OH/H-terminated Si(100)-(2×1) (one of each per dimer, all OH on the same side of the dimer row), band of the Si-O stretch of O bonded to Mo and Si (mixed with the antisymmetric Mo-O stretch of O bonded to Mo and Si; the lower in wavenumber of 2 such; one mode per cell) at the reacting site after the step O-H* + O-MoO2Cl* → (O)2MoO2* + HCl (earlier: MoO2Cl2 binds at O-H and loses Cl as HCl), 1.2 nm² per periodic cell / GGA-PBEsol (remark: the product may have lower forms) / average length of the bonds undergoing the stretching vibration: 1.698 angstrom
Si2H6 adsorption on Si0.5Ge0.5(100), each dimer OH-terminated at Si and H-terminated at Ge, in an alternating (zigzag) arrangement along the row, 0.82 intact molecules per nm² / r2SCAN+rVV10 (remark: one random arrangement of the alloy; at best metastable, as a reacted form is lower in r2SCAN+rVV10) / change in vacuum level on adsorption: 0.15 eV
InGaZnO4 (amorphous, low density, 5.24 g/cm³), Ga atom (bonded to 5 O; to 4 O without the defect; 2.45 Å from the defect) at interstitial H (charge +1; as a hydroxyl; nearest metals Ga at 2.4 Å, Ga at 2.6 Å, In at 2.8 Å, In at 3.1 Å and Zn at 3.3 Å) / r²SCAN (remark: not checked against measurements; a learned potential made the glass; includes a lasting rearrangement of the glass; without the cell's charged background, about 0.2 eV higher per unit of positive charge; with the core hole its sign may differ) / initial-state Ga 1s core-level shift (CLS) from the mean Ga binding energy in the defect-free film: 0.13 eV / initial-state chemical shift of the Ga 1s XPS binding energy from the same atom's defect-free value: 0.27 eV
reaction Al(CH3)3* → Al(CH3)2* + CH3* on Al/Rh-terminated RhAl(110) precovered with 3.0 PF3 per nm², slab cell with a surface area of 1.01 nm² / harmonic transition-state theory on RPBE//rev-vdW-DF2 / log10 of the reverse rate constant in s⁻¹ at 300 °C, per site at unit coverages: 5.2 / log10(reaction probability per collision from the gas) at 300 °C, site blocking by the layer ignored: -10.8